Computed values

Formula & Case & Theory & Remark & Change in surface dipole moment per simulation cell upon adsorption (positive when its positive end faces outward) [e Å] & ZPE correction to the adsorption energy [eV] & Harmonic-limit adsorption entropy at 250 °C, 1 bar [J/(mol K)] \\
\hline
bare a-HfO$_{2}$ & bis(ethylcyclopentadienyl)ruthenium adsorbed, in-plane cell area 1.19 nm² & r²SCAN+rVV10 & crowded by its periodic images; one patch of a glass that a learned potential made & 0.62 & 0.01 & -185 \\